Task: estimate the DFT (LDA) result for a 2D sheet of ZrSnS4 (both in-plane lattice constants changed by -0.5%).
Answer: E_vac − E_VBM 6.60 eV

Q: What does DFT-HSE06 give for a 2D sheet of SnBiSbSe4 (remark: doubtful)?
A: The E_vac − E_VBM is 5.75 eV.

Q: What does DFT-r2SCAN give for a 2D sheet of aluminium trichloride (both in-plane lattice constants changed by +2%)?
A: The E_vac − E_VBM is 8.38 eV.

Task: estimate the revTPSS result for a sheet of TiSn2S6.
Answer: E_vac − E_VBM 6.52 eV